First-principles data

We ran HSE on Mg₂NbN₃ (space group #14) and found that its calculated bandgap is 2.2 eV.